First-principles data

We ran HSE06 hybrid DFT on diffusion of interstitial Zr in zircon-type HfSiO4 (path: the lowest for long-range travel along one line, charge +4) (remark: a rival form or path lies close; not checked against measurements) and found that its lowest principal value of the saddle's elastic dipole less the ground state's orientation average (positive if it expands the crystal) is -22.2 eV, its middle principal value of the saddle's elastic dipole less the ground state's orientation average (positive if it expands the crystal) is 7.3 eV and its highest principal value of the saddle's elastic dipole less the ground state's orientation average (positive if it expands the crystal) is 12.9 eV. We ran r2SCAN meta-GGA on the La–vacancy pair moving on the Sc sublattice in C-type Sc2O3 (path: the lowest for long-range travel, charge -3) (remark: a rival form or path lies close; not checked against measurements) and found that its lowest principal value of the saddle's elastic dipole less the ground state's orientation average (positive if it expands the crystal) is -8.6 eV, its middle principal value of the saddle's elastic dipole less the ground state's orientation average (positive if it expands the crystal) is -7.7 eV and its highest principal value of the saddle's elastic dipole less the ground state's orientation average (positive if it expands the crystal) is 3.0 eV. We ran HSE06 hybrid DFT on diffusion of interstitial B in wurtzite BeO (path: the lowest for long-range travel, charge +3) (remark: depends on the cell's size; not checked against measurements) and found that its lowest principal value of the saddle's elastic dipole less the ground state's orientation average (positive if it expands the crystal) is 7.4 eV, its middle principal value of the saddle's elastic dipole less the ground state's orientation average (positive if it expands the crystal) is 10.8 eV and its highest principal value of the saddle's elastic dipole less the ground state's orientation average (positive if it expands the crystal) is 13.5 eV. When diffusion of interstitial Ni in cubic Cu2O (Pn-3m, #224) (path: the lowest for long-range travel, charge +1) is calculated with DFT (PBEsol) (remark: a rival form or path lies close; the supercell may bias an open shell's anisotropy; not checked against measurements), the lowest principal value of the saddle's elastic dipole less the ground state's orientation average (positive if it expands the crystal) is -7.5 eV, the middle principal value of the saddle's elastic dipole less the ground state's orientation average (positive if it expands the crystal) is -6.0 eV and the highest principal value of the saddle's elastic dipole less the ground state's orientation average (positive if it expands the crystal) is -3.4 eV.